La2CoSi (Amm2); r2SCAN; average cobalt spin moment with its induced spin polarisation included: 0.73 μ_B
La2Y2Si2O (I4/mmm); r2SCAN; formation enthalpy: -1.48 eV atom⁻¹
NiMn2O6 (P-31m); r2SCAN+U+rVV10; Ni–O nearest-neighbor distance: 1.87 angstrom; Mn–O nearest-neighbor distance: 1.90 angstrom
Sr5Au2Si2 (Cmce); r2SCAN; V/N: 30.7 A^3/atom
Tb2Fe12P7 (Pm); r2SCAN (remark: 4f moments left out); d ln M/d ln V: 2.07; bulk modulus: 119 GPa
La2Cu3Zn4Ga (P-4m2); r2SCAN; ρ_calc: 7.17 g/cm^3
MnFe (Pmma); r2SCAN; ρ_calc: 6.88 g/cm^3
PaZr4S8 (R-3m); r2SCAN; V/N: 22.3 A^3/atom
C10H8F2O2 (P-1); r2SCAN+rVV10; 2p-projected electron count per C site in the occupied bands: 2.5; band center ε_2p − E_VBM of occupied C states: -3.95 eV; 1s-projected electron count per H site in the occupied bands: 0.7; band center ε_1s − E_VBM of occupied H states: -5.38 eV; 2p-projected electron count per O site in the occupied bands: 4.4; band center ε_2p − E_VBM of occupied O states: -3.37 eV
Hf (Fmm2); r2SCAN; density of states at the Fermi level with spin-orbit coupling: 1.22 per eV per atom; cohesive energy including spin-orbit coupling: 5.94 eV atom⁻¹; vs experiment: Hf (P63/mmc): cohesive energy = 6.35 eV per atom (sublimation energy)
Ba13Ca2 (P-1); r2SCAN; magnetic moment per atom: 0.03 μB/atom
AgGa6Sn (P-1); r2SCAN; optical absorption per unit volume of a small spherical particle in water between 400 and 700 nm: 5.6 μm²/μm³; optical absorption per unit volume of a small spherical particle in water between 700 and 1350 nm: 1.7 μm²/μm³